Relaxed structures from a DFT study of these cases:
- an N dangling bond (backed by three Ga) with added F near the interface of SiO2 on the polar faces of GaN
- an N dangling bond (backed by three Ga) near the interface of SiO2 on the polar faces of GaN

They can include metastable forms and reference structures, such as a clean host or a free molecule. Learned potentials proposed many of the starting structures, and made any amorphous part.

A periodic cell (FGa79H5N75O73Si33, charge +2), relaxed in r2SCAN:
266
Lattice="11.4786 0 0 -0.4415 11.4701 0 0.483 -0.349 25.1699" pbc="T T T"
N 2.322 8.859 0.436
N 8.478 7.191 0.519
N 4.613 11.129 0.586
N 9.404 4.171 0.69
N 3.251 5.742 0.726
N 0.145 6.492 0.723
N 5.428 8.026 0.681
N 6.269 4.886 0.753
N 10.721 9.567 0.835
N 7.74 10.364 0.841
N 1.905 0.459 0.857
N 10.323 1.199 0.899
N 4.134 2.728 0.945
N 1.029 3.473 0.85
N 7.219 1.976 1.067
Ga 4.088 9.359 1.212
Ga 3.734 0.889 1.345
Ga 8.044 5.428 1.276
Ga 1.901 7.076 1.273
Ga 10.27 7.738 1.256
Ga 7.222 8.551 1.317
Ga 1.042 10.087 1.324
Ga 6.77 0.093 1.369
Ga 2.777 4.002 1.434
Ga 11.146 4.752 1.356
Ga 5.023 6.226 1.377
Ga 0.582 1.706 1.495
Ga 9.06 2.461 1.51
Ga 9.47 10.898 1.492
Ga 5.846 3.252 1.607
N 4.108 9.333 3.219
N 6.769 0.142 3.336
N 3.693 0.904 3.33
N 11.161 4.732 3.323
N 8.075 5.498 3.269
N 5.004 6.268 3.32
N 1.918 7.055 3.258
N 10.266 7.781 3.251
N 7.205 8.547 3.278
N 1.036 10.075 3.289
N 0.597 1.684 3.422
N 8.979 2.45 3.44
N 2.781 3.985 3.37
N 9.434 10.856 3.42
N 5.867 3.214 3.498
Ga 0.137 6.531 3.907
Ga 8.521 7.271 3.94
Ga 5.429 8.066 3.925
Ga 2.366 8.825 3.935
Ga 1.927 0.381 3.966
Ga 10.314 1.167 4.049
Ga 7.205 1.912 4.032
Ga 4.081 2.684 4.029
Ga 1.012 3.481 3.999
Ga 9.397 4.26 3.991
Ga 6.333 5.023 4.012
Ga 3.232 5.778 3.953
Ga 10.756 9.545 3.95
Ga 7.651 10.326 3.97
Ga 4.559 11.093 3.959
N 1.907 0.387 5.924
N 1.009 3.468 5.938
N 9.385 4.255 5.939
N 3.241 5.768 5.906
N 0.141 6.527 5.887
N 8.516 7.283 5.908
N 5.437 8.057 5.901
N 2.363 8.835 5.902
N 10.759 9.562 5.908
N 7.645 10.33 5.928
N 4.558 11.098 5.925
N 10.301 1.166 5.99
N 7.186 1.921 5.963
N 4.083 2.698 5.974
N 6.318 5.014 5.954
Ga 11.165 4.739 6.544
Ga 1.918 7.047 6.509
Ga 10.282 7.797 6.542
Ga 6.766 0.131 6.58
Ga 3.661 0.894 6.568
Ga 0.61 1.677 6.58
Ga 8.953 2.457 6.553
Ga 5.868 3.223 6.568
Ga 2.76 4.002 6.569
Ga 8.067 5.521 6.612
Ga 4.994 6.285 6.585
Ga 7.199 8.555 6.576
Ga 4.125 9.32 6.577
Ga 1.025 10.087 6.582
Ga 9.423 10.821 6.558
N 1.938 7.047 8.447
N 6.773 0.136 8.535
N 3.65 0.899 8.519
N 0.617 1.669 8.537
N 8.929 2.454 8.479
N 5.851 3.227 8.514
N 2.723 4.011 8.517
N 11.152 4.716 8.494
N 10.272 7.797 8.5
N 7.206 8.557 8.542
N 9.442 10.809 8.505
N 8.042 5.51 8.573
N 4.995 6.273 8.552
N 4.138 9.316 8.553
N 1.025 10.093 8.563
Ga 10.278 1.17 9.031
Ga 0.166 6.522 9.009
Ga 7.173 1.944 9.146
Ga 4.062 2.721 9.073
Ga 9.381 4.217 9.147
Ga 2.348 8.802 9.15
Ga 4.555 11.13 9.142
Ga 1.916 0.397 9.249
Ga 0.983 3.453 9.207
Ga 3.223 5.772 9.181
Ga 8.521 7.285 9.213
Ga 5.47 8.031 9.221
Ga 10.755 9.544 9.221
Ga 7.683 10.339 9.183
Ga 6.273 4.98 9.252
N 10.235 1.186 10.906
N 0.231 6.527 10.88
N 3.987 2.762 10.957
N 7.127 1.956 11.091
N 9.366 4.205 11.082
N 3.231 5.768 11.123
N 2.385 8.804 11.104
N 7.744 10.365 11.128
N 4.537 11.154 11.117
N 0.901 3.431 11.239
N 8.517 7.269 11.184
N 5.49 8.052 11.235
N 1.932 0.411 11.301
N 6.221 4.951 11.257
N 10.792 9.488 11.254
Ga 4.141 9.349 11.513
Ga 11.106 4.849 11.634
Ga 6.802 0.161 11.719
Ga 0.427 1.564 11.744
Ga 8.922 2.415 11.687
Ga 5.724 3.117 11.747
Ga 10.348 7.604 11.698
Ga 9.536 10.909 11.699
Ga 3.753 1.047 11.769
Ga 2.725 3.995 11.789
Ga 8.02 5.452 11.778
Ga 1.9 7.016 11.767
Ga 7.275 8.616 11.903
Ga 1.09 10.042 11.927
Ga 4.936 6.272 11.971
O 10.639 6.059 13.07
O 10.963 0.333 13.196
O 4.875 2.026 13.205
H 2.743 3.949 13.323
H 1.677 6.92 13.292
O 8.917 1.967 13.438
O 6.188 11.269 13.446
O 8.188 5.3 13.559
O 7.403 8.912 13.692
O 1.429 9.74 13.664
O 4.826 6.357 13.786
Si 9.811 0.916 14.271
Si 9.604 5.576 14.257
Si 7.067 10.33 14.417
O 8.495 11.096 14.739
Si 4.951 2.407 14.817
O 3.145 8.049 14.842
O 6.049 3.619 14.861
O 10.147 4.231 14.936
Si 2.366 9.471 14.934
O 3.534 10.612 14.932
Si 3.926 6.653 15.099
O 2.799 5.462 15.24
O 3.497 2.9 15.322
O 9.62 6.818 15.286
O 10.561 1.667 15.484
O 5.413 1.172 15.735
O 0.972 3.474 15.663
O 6.085 10.213 15.712
Si 10.882 3.195 15.937
Si 2.474 4.015 15.906
O 7.352 5.832 16.014
Si 4.717 11.051 15.965
Si 6.765 4.303 16.156
O 1.525 9.516 16.294
Si 8.499 6.934 16.439
O 4.746 6.765 16.524
O 8.151 8.508 16.64
O 7.896 3.287 16.688
O 10.473 9.83 16.825
O 5.601 4.432 17.284
O 10.339 3.364 17.466
O 2.601 4.178 17.482
Si 0.46 9.538 17.485
Si 8.994 9.632 17.471
O 4.192 10.767 17.465
O 8.091 10.963 17.652
Si 5.255 5.923 17.848
O 9.098 6.46 17.863
Si 8.807 3.197 18.039
O 0.49 8.11 18.266
O 0.873 10.726 18.519
O 6.586 6.424 18.667
O 8.567 1.806 18.804
Si 2.731 4.885 18.912
O 4.053 5.826 18.918
Si 4.847 -0.177 18.982
Si 7.981 0.312 18.957
O 9.342 9.175 18.993
O 6.385 0.295 19.087
O 8.328 4.349 19.082
Si 8.116 5.958 19.055
O 3.939 1.152 19.217
O 1.45 5.805 19.246
Si 0.96 7.306 19.593
O 2.891 3.643 19.913
Si 1.132 -0.157 20.021
O 4.013 10.076 20.008
O 1.526 1.411 20.128
Si 3.014 2.067 20.186
O 2.214 8.098 20.241
Si 9.372 10.083 20.343
O 8.095 11.064 20.308
O 8.572 6.599 20.458
O 10.651 11.059 20.482
O 11.2 7.16 20.645
Si 2.838 9.421 20.927
O 1.677 10.545 21.052
Si 9.735 7.362 21.286
O 9.398 8.939 21.473
O 3.721 2.057 21.639
O 5.445 0.089 22.282
O 3.244 8.996 22.459
Si 4.712 1.448 22.713
O 9.668 6.749 22.812
O 5.849 2.391 23.367
O 5.723 8.954 23.384
O 9.917 2.266 23.489
O 4.995 4.557 23.488
O 11.092 4.628 23.549
O 1.17 7.625 23.482
O 8.415 4.435 23.62
O 2.36 5.001 23.58
O 6.982 6.541 23.664
O 7.807 -0.304 23.757
O 1.148 1.191 23.753
O 4.281 6.919 23.796
Si 2.303 8.704 23.767
O 9.94 10.638 23.836
Ga 5.619 10.695 23.753
O 3.732 0.914 23.937
Ga 0.806 5.9 23.924
Si 8.548 7.018 23.94
O 8.323 8.604 23.864
O 1.589 10.169 23.897
Si 9.842 3.766 24.017
Ga 6.67 4.046 23.967
Ga 10.869 0.89 24.075
Si 3.792 5.393 24.106
Si 5.754 7.56 24.077
Si 8.471 10.145 24.229
Si 2.305 0.241 24.266
F 7.719 1.941 24.819
H 1.518 3.068 24.996
H 11.155 9.341 24.988
H 4.72 2.409 25.1

A periodic cell (FGa79H5N75O73Si33, charge -1, net moment 1 μB), relaxed in r2SCAN:
266
Lattice="11.4786 0 0 -0.4415 11.4701 0 0.483 -0.349 25.1699" pbc="T T T"
N 2.327 8.836 0.465
N 8.479 7.122 0.554
N 4.591 11.105 0.596
N 9.418 4.153 0.743
N 3.253 5.733 0.748
N 5.424 7.999 0.688
N 1.025 3.453 0.849
N 6.267 4.871 0.823
N 0.17 6.486 0.763
N 10.71 9.538 0.833
N 7.725 10.309 0.844
N 1.869 0.428 0.865
N 10.281 1.188 0.874
N 4.122 2.705 0.954
Ga 4.094 9.338 1.218
Ga 3.713 0.87 1.328
N 7.184 1.868 1.278
Ga 8.041 5.391 1.325
Ga 1.919 7.06 1.302
Ga 10.251 7.704 1.252
Ga 7.239 8.491 1.282
Ga 1.03 10.056 1.323
Ga 6.757 0.04 1.367
Ga 2.78 3.981 1.424
Ga 11.149 4.736 1.366
Ga 5.027 6.203 1.392
Ga 0.541 1.688 1.471
Ga 8.984 2.428 1.479
Ga 9.447 10.88 1.466
Ga 5.863 3.188 1.588
N 4.1 9.307 3.231
N 3.679 0.879 3.331
N 11.161 4.715 3.337
N 8.073 5.468 3.313
N 4.997 6.252 3.342
N 1.916 7.036 3.284
N 10.26 7.758 3.26
N 7.203 8.511 3.276
N 1.027 10.049 3.293
N 6.754 0.082 3.37
N 0.583 1.663 3.408
N 8.982 2.429 3.45
N 2.772 3.964 3.37
N 9.426 10.833 3.408
N 5.851 3.192 3.511
Ga 0.132 6.512 3.909
Ga 8.515 7.246 3.943
Ga 5.43 8.045 3.924
Ga 2.361 8.807 3.94
Ga 10.744 9.524 3.94
Ga 1.912 0.364 3.95
Ga 10.301 1.147 4.035
Ga 7.196 1.881 3.998
Ga 4.072 2.662 4.018
Ga 1.006 3.457 3.991
Ga 9.397 4.228 3.995
Ga 6.321 4.993 4.011
Ga 3.229 5.754 3.957
Ga 7.647 10.286 3.961
Ga 4.543 11.068 3.96
N 1.897 0.367 5.919
N 1.003 3.445 5.934
N 9.382 4.233 5.948
N 3.236 5.746 5.91
N 0.135 6.508 5.893
N 8.512 7.263 5.918
N 5.432 8.039 5.909
N 2.358 8.816 5.908
N 10.752 9.542 5.906
N 7.644 10.305 5.933
N 4.547 11.077 5.936
N 10.296 1.142 5.989
N 7.179 1.898 5.955
N 4.073 2.676 5.975
N 6.31 4.993 5.961
Ga 8.944 2.434 6.538
Ga 11.159 4.717 6.54
Ga 1.914 7.024 6.507
Ga 10.277 7.776 6.539
Ga 9.42 10.8 6.549
Ga 6.762 0.112 6.563
Ga 3.652 0.875 6.559
Ga 0.602 1.657 6.568
Ga 5.862 3.199 6.554
Ga 2.752 3.98 6.563
Ga 8.062 5.497 6.604
Ga 4.988 6.262 6.58
Ga 7.195 8.533 6.574
Ga 4.12 9.299 6.576
Ga 1.019 10.068 6.57
N 1.935 7.031 8.44
N 6.769 0.121 8.532
N 3.645 0.885 8.517
N 0.611 1.655 8.532
N 8.925 2.438 8.475
N 5.847 3.212 8.511
N 2.721 3.997 8.509
N 11.149 4.7 8.489
N 10.267 7.783 8.5
N 7.202 8.542 8.547
N 9.438 10.795 8.506
N 8.038 5.495 8.575
N 4.991 6.26 8.55
N 4.133 9.301 8.558
N 1.019 10.078 8.557
Ga 10.272 1.158 9.018
Ga 0.165 6.507 9.003
Ga 7.168 1.933 9.131
Ga 4.053 2.713 9.064
Ga 9.378 4.204 9.133
Ga 2.339 8.781 9.141
Ga 4.55 11.117 9.127
Ga 1.91 0.382 9.227
Ga 0.982 3.445 9.192
Ga 6.267 4.969 9.241
Ga 3.218 5.759 9.184
Ga 8.516 7.271 9.204
Ga 5.465 8.014 9.211
Ga 10.75 9.529 9.206
Ga 7.677 10.326 9.172
N 10.234 1.173 10.9
N 0.229 6.512 10.871
N 3.987 2.748 10.951
N 7.126 1.946 11.085
N 9.359 4.195 11.077
N 3.227 5.755 11.111
N 2.376 8.787 11.094
N 7.742 10.357 11.125
N 4.536 11.141 11.117
N 0.903 3.42 11.222
N 8.511 7.261 11.187
N 5.488 8.041 11.237
N 1.929 0.398 11.288
N 6.215 4.946 11.262
N 10.791 9.477 11.252
Ga 4.13 9.33 11.482
Ga 11.107 4.834 11.607
Ga 6.801 0.15 11.701
Ga 3.747 1.037 11.739
Ga 0.435 1.565 11.708
Ga 8.922 2.406 11.668
Ga 5.72 3.11 11.726
Ga 10.353 7.587 11.671
Ga 9.539 10.898 11.684
Ga 2.722 3.988 11.799
Ga 8.018 5.439 11.769
Ga 1.895 6.99 11.791
Ga 7.272 8.609 11.894
Ga 1.096 10.025 11.905
Ga 4.914 6.26 11.963
O 10.632 6.041 13.058
O 10.959 0.322 13.198
O 4.876 2.05 13.213
H 2.738 3.93 13.324
H 1.68 6.933 13.3
O 6.652 -0.151 13.447
O 8.938 1.992 13.437
O 8.179 5.301 13.562
O 7.396 8.938 13.691
O 1.458 9.774 13.653
O 4.792 6.393 13.79
Si 9.6 5.585 14.24
Si 9.822 0.928 14.259
Si 7.07 10.361 14.407
Si 4.956 2.443 14.81
O 8.496 11.121 14.756
O 6.049 3.663 14.859
O 3.152 8.1 14.914
Si 2.383 9.523 14.929
O 3.55 10.667 14.92
O 10.142 4.259 14.961
Si 3.919 6.69 15.117
O 2.805 5.501 15.31
O 9.612 6.844 15.26
O 3.512 2.93 15.351
O 10.575 1.686 15.475
O 5.441 1.218 15.736
O 0.98 3.502 15.673
O 6.089 10.248 15.709
Si 10.891 3.213 15.933
Si 2.485 4.041 15.931
O 7.344 5.882 16.008
Si 4.729 11.1 15.957
Si 6.766 4.351 16.145
O 1.529 9.635 16.282
Si 8.503 6.974 16.417
O 4.766 6.805 16.534
O 8.171 8.552 16.632
O 7.907 3.344 16.678
O 10.48 9.894 16.812
O 5.612 4.465 17.285
O 10.348 3.376 17.467
O 2.595 4.152 17.516
Si 0.47 9.604 17.474
Si 9.004 9.686 17.46
O 4.191 10.831 17.456
O 8.088 11.009 17.641
Si 5.255 5.954 17.849
O 9.1 6.496 17.841
Si 8.811 3.242 18.03
O 0.515 8.152 18.206
O 0.864 10.774 18.534
O 6.589 6.457 18.666
O 8.551 1.853 18.791
Si 7.975 0.355 18.947
Si 2.726 4.899 18.927
O 4.053 5.839 18.915
Si 4.838 -0.132 18.984
Si 8.125 6.007 19.047
O 9.36 9.242 18.982
O 6.383 0.331 19.077
O 8.345 4.396 19.075
O 3.944 1.201 19.233
O 1.447 5.844 19.217
Si 0.969 7.356 19.552
Si 1.147 -0.119 20.048
O 2.882 3.683 19.957
O 4.004 10.097 19.968
O 1.552 1.441 20.168
Si 3.041 2.107 20.248
O 2.23 8.139 20.181
Si 9.378 10.139 20.344
O 8.1 11.12 20.294
O 8.585 6.666 20.43
O 10.656 11.114 20.489
O 11.195 7.257 20.578
Si 2.855 9.438 20.924
O 1.682 10.552 21.055
Si 9.748 7.423 21.283
O 9.376 8.996 21.463
O 3.775 2.104 21.671
O 5.32 0.016 22.286
O 3.262 8.956 22.419
Si 4.713 1.418 22.777
O 9.729 6.787 22.76
O 10.094 2.4 23.358
O 5.711 8.977 23.422
O 5.833 2.261 23.524
O 1.227 7.587 23.471
O 5.076 4.595 23.567
O 2.408 4.972 23.593
O 6.913 6.57 23.588
O 1.082 1.087 23.738
O 11.094 4.684 23.659
Ga 5.622 10.733 23.747
O 8.509 4.845 23.757
O 4.22 6.966 23.83
Si 2.376 8.646 23.773
O 9.908 10.612 23.83
O 7.389 11.12 23.776
Si 8.541 6.752 23.901
O 8.379 8.457 23.932
O 1.645 10.107 23.898
O 3.658 0.921 23.958
Ga 10.775 0.9 24.045
Ga 0.866 5.885 23.972
Si 9.814 3.811 24.081
Ga 6.699 3.908 24.052
Si 3.843 5.39 24.119
Si 5.735 7.567 24.077
Si 8.46 10.024 24.22
Si 2.267 0.191 24.27
F 8.033 2.647 24.51
H 1.509 3.064 24.994
H 11.147 9.306 24.985
H 4.746 2.381 25.106

A periodic cell (FGa79H5N75O73Si33, net moment 2 μB), relaxed in r2SCAN:
266
Lattice="11.4786 0 0 -0.4415 11.4701 0 0.483 -0.349 25.1699" pbc="T T T"
N 2.377 8.921 0.413
N 8.557 7.236 0.582
N 4.657 11.199 0.597
N 5.478 8.089 0.7
N 1.962 0.533 0.846
N 9.491 4.258 0.789
N 3.31 5.811 0.777
N 0.216 6.549 0.758
N 10.784 9.629 0.838
N 7.789 10.39 0.845
N 10.373 1.241 0.913
N 4.194 2.799 0.943
N 1.096 3.534 0.883
N 6.365 5.052 0.897
N 7.303 1.966 1.209
Ga 4.141 9.429 1.214
Ga 1.967 7.144 1.294
Ga 10.338 7.8 1.284
Ga 7.288 8.588 1.331
Ga 1.104 10.157 1.321
Ga 6.832 0.143 1.379
Ga 3.793 0.968 1.357
Ga 11.235 4.815 1.43
Ga 8.141 5.516 1.41
Ga 0.625 1.764 1.505
Ga 9.093 2.504 1.496
Ga 5.964 3.282 1.488
Ga 2.851 4.058 1.472
Ga 5.067 6.318 1.46
Ga 9.511 10.945 1.501
N 4.16 9.383 3.221
N 3.749 0.958 3.334
N 1.973 7.114 3.275
N 10.327 7.836 3.274
N 7.264 8.587 3.297
N 1.095 10.132 3.285
N 6.823 0.163 3.363
N 0.652 1.734 3.429
N 5.931 3.268 3.448
N 2.84 4.038 3.399
N 11.232 4.787 3.375
N 8.152 5.552 3.359
N 5.052 6.334 3.382
N 9.488 10.902 3.429
N 9.049 2.501 3.45
Ga 0.198 6.591 3.938
Ga 2.423 8.881 3.946
Ga 1.984 0.438 3.973
Ga 7.257 1.965 4.003
Ga 4.166 2.743 4.016
Ga 1.077 3.523 4.028
Ga 9.465 4.295 4.032
Ga 6.383 5.055 4.019
Ga 3.282 5.835 3.981
Ga 8.584 7.331 3.985
Ga 5.488 8.127 3.954
Ga 10.815 9.602 3.962
Ga 7.708 10.366 3.989
Ga 4.612 11.141 3.966
Ga 10.367 1.216 4.058
N 1.961 0.43 5.931
N 3.295 5.816 5.922
N 0.197 6.572 5.905
N 8.574 7.326 5.941
N 5.497 8.105 5.921
N 2.42 8.877 5.907
N 10.816 9.606 5.918
N 7.708 10.368 5.946
N 4.613 11.137 5.931
N 10.361 1.205 6.002
N 7.248 1.963 5.954
N 4.152 2.741 5.966
N 1.067 3.505 5.96
N 9.445 4.286 5.973
N 6.375 5.051 5.965
Ga 1.974 7.089 6.53
Ga 6.826 0.177 6.575
Ga 3.722 0.941 6.557
Ga 0.662 1.714 6.596
Ga 9.008 2.486 6.573
Ga 5.934 3.258 6.573
Ga 2.829 4.042 6.565
Ga 11.22 4.783 6.561
Ga 8.123 5.554 6.628
Ga 5.054 6.323 6.591
Ga 10.34 7.838 6.562
Ga 7.256 8.596 6.601
Ga 4.18 9.36 6.588
Ga 1.085 10.126 6.585
Ga 9.482 10.864 6.574
N 6.83 0.17 8.531
N 3.71 0.939 8.505
N 8.992 2.471 8.508
N 5.918 3.257 8.522
N 2.8 4.053 8.499
N 11.202 4.761 8.501
N 1.989 7.08 8.457
N 10.324 7.83 8.509
N 9.495 10.85 8.524
N 0.672 1.707 8.566
N 8.101 5.534 8.594
N 5.058 6.31 8.552
N 7.261 8.587 8.563
N 4.192 9.345 8.555
N 1.081 10.121 8.561
Ga 0.22 6.564 9.036
Ga 10.331 1.196 9.076
Ga 4.12 2.762 9.069
Ga 4.61 11.163 9.123
Ga 1.988 0.416 9.215
Ga 7.226 1.97 9.16
Ga 1.058 3.527 9.165
Ga 9.439 4.24 9.166
Ga 3.287 5.813 9.189
Ga 8.576 7.313 9.222
Ga 5.521 8.06 9.231
Ga 2.405 8.828 9.16
Ga 10.803 9.575 9.22
Ga 7.731 10.371 9.192
Ga 6.324 5.016 9.259
N 4.046 2.784 10.949
N 0.273 6.555 10.905
N 10.329 1.196 10.985
N 7.181 1.965 11.112
N 9.421 4.202 11.109
N 3.294 5.802 11.105
N 2.438 8.825 11.106
N 7.783 10.385 11.132
N 4.581 11.182 11.079
N 0.992 3.518 11.177
N 8.566 7.283 11.199
N 10.832 9.501 11.214
N 1.994 0.425 11.303
N 6.264 4.976 11.271
N 5.532 8.07 11.255
Ga 0.578 1.686 11.526
Ga 4.193 9.383 11.505
Ga 11.158 4.88 11.638
Ga 6.84 0.166 11.726
Ga 8.978 2.414 11.739
Ga 5.775 3.135 11.729
Ga 10.399 7.632 11.694
Ga 9.569 10.887 11.749
Ga 3.814 1.067 11.75
Ga 2.805 4.046 11.795
Ga 8.07 5.461 11.777
Ga 1.957 7.026 11.806
Ga 7.319 8.631 11.9
Ga 1.113 10.039 11.895
Ga 4.964 6.289 11.995
O 10.66 6.026 13.111
O 4.87 1.978 13.195
H 2.806 3.948 13.316
H 1.759 6.851 13.305
O 10.713 -0.025 13.367
O 6.06 11.112 13.399
O 8.842 1.854 13.456
O 8.191 5.268 13.562
O 1.346 9.559 13.61
O 7.449 8.882 13.701
O 4.779 6.329 13.825
Si 9.669 0.774 14.335
Si 9.608 5.522 14.265
Si 6.943 10.244 14.432
Si 4.901 2.319 14.806
O 6.004 3.522 14.885
O 10.111 4.156 14.947
Si 2.259 9.362 14.903
O 3.361 10.573 14.888
O 3.117 7.992 14.978
O 8.215 11.129 14.954
Si 3.892 6.582 15.157
O 3.453 2.805 15.334
O 2.783 5.38 15.334
O 9.576 6.731 15.341
O 10.498 1.574 15.481
O 5.352 1.055 15.697
O 0.93 3.386 15.675
O 5.883 10.027 15.653
Si 10.835 3.095 15.929
Si 2.436 3.917 15.936
Si 4.575 10.947 15.906
O 7.297 5.7 16.036
Si 6.713 4.181 16.187
O 1.335 9.429 16.207
Si 8.42 6.813 16.457
O 4.723 6.655 16.592
O 7.963 8.359 16.648
O 7.847 3.165 16.709
O 10.264 9.662 16.753
O 5.557 4.3 17.324
Si 0.265 9.37 17.378
Si 8.799 9.511 17.439
O 4.048 10.68 17.409
O 10.296 3.256 17.469
O 2.547 4.001 17.528
O 7.887 10.833 17.644
Si 5.202 5.785 17.9
O 9.023 6.368 17.893
Si 8.77 3.078 18.048
O 0.361 7.932 18.137
O 0.642 10.54 18.428
O 6.53 6.273 18.742
O 8.514 1.677 18.797
Si 4.682 -0.181 18.891
Si 7.812 0.229 18.929
Si 2.649 4.749 18.941
O 6.214 0.315 19.015
O 3.761 1.152 19.039
O 3.995 5.654 18.967
O 9.172 9.071 18.961
O 8.313 4.23 19.104
Si 8.076 5.837 19.098
O 1.381 5.711 19.224
Si 0.887 7.227 19.5
O 1.249 1.293 19.807
Si 0.454 11.187 19.891
Si 2.729 1.912 20.036
O 2.722 3.52 19.987
O 3.84 10.127 19.963
O 2.148 8.058 20.083
Si 9.169 9.996 20.298
O 7.859 10.933 20.281
O 10.417 11.012 20.385
O 8.561 6.469 20.501
O 11.153 7.169 20.584
Si 2.683 9.388 20.838
O 1.433 10.426 20.939
Si 9.707 7.325 21.278
O 9.258 8.878 21.44
O 3.154 1.5 21.53
O 5.531 2.523 22.164
O 5.345 0.034 22.308
O 3.16 8.94 22.339
Si 4.446 1.343 22.446
O 9.773 6.802 22.817
O 5.687 9.01 23.424
O 1.161 7.697 23.534
O 11.245 4.615 23.605
O 2.452 5.047 23.605
O 9.81 2.377 23.669
O 5.034 4.342 23.732
O 6.99 6.54 23.678
Si 2.324 8.767 23.741
O 7.846 -0.3 23.764
O 1.101 1.235 23.776
O 8.624 4.841 23.83
O 4.389 6.873 23.774
O 1.721 10.28 23.844
O 9.941 10.668 23.817
Ga 5.643 10.776 23.785
O 3.721 1.131 23.919
O 8.348 8.533 23.92
Ga 0.905 5.948 23.974
Si 8.629 6.885 23.974
Ga 10.814 0.943 24.108
Ga 6.812 4.378 24.134
Si 5.795 7.613 24.104
Si 9.944 3.891 24.155
Si 3.894 5.372 24.162
Si 8.492 10.105 24.229
Si 2.327 0.356 24.266
F 7.003 2.571 24.331
H 1.572 3.156 25.028
H 11.199 9.387 24.99
H 4.713 2.499 25.096
